Within r²SCAN, PdCs₂Br₃Cl (Amm2, #38) is found to have a cell volume per atom of 41.3 Å^3/atom. Within PBE+U, GdRe4Si6 (I-42m) is found to have a lattice parameter a of 6.488 Å and a c of 9.115 Å. Within GFN1-xTB (tight binding), SnSi₃ (P4̄m2, #115) is found to have a cell volume per atom of 24.1 Å^3/atom. Na2Pt (P63/mmc) (+1.5% biaxial strain in the (10-10) plane) was studied in MACE-MPA-0 (machine-learned potential) (remark: without LO-TO splitting), where its highest Γ-point phonon frequency equals 212 cm-1. Al₃Sc₅N₈ (P3m1, #156) was studied in PET-MAD-S 1.6 (machine-learned potential), where its cell volume per atom equals 12.8 Å^3/atom. TiPbO₃ (R3m, #160) was studied in PBEsol+U, where its calculated band gap equals 2.28 eV. Within PET-OMat-S (machine-learned potential), Zn₂SSe (P3m1, #156) (-1.5% uniaxial strain along [0001]) is found to have a cell volume per atom of 21.7 Å^3/atom. Within GGA-PBE, Ti₂SnBaO₆ (Pmm2, #25) is found to have a cell volume per atom of 15.2 Å^3/atom. Within MACE-MPA-0+D3(BJ) (machine-learned potential), Y3Sc4N7 (R-3m) (R-3m order with 43% unlike pairs) is found to have a minimum optical phonon frequency ω_min at the Γ point (imaginary modes negative) of 84.52 cm-1. Within SCAN, ScGe₂SbTe₅ (P3m1, #156) (remark: doubtful: it includes the strain energy of another functional's geometry) is found to have an enthalpy of formation of -0.41 eV atom⁻¹. Within PBE+U, Mn₂FeO₄ (Imm2, #44) is found to have an enthalpy of formation of -1.92 eV atom⁻¹. Within r2SCAN+D3(BJ), WTaSe₄ (P6̄m2, #187) is found to have a mean density of states in a window of roughly ±0.2 eV centred on EF of 0.393 states/eV per atom.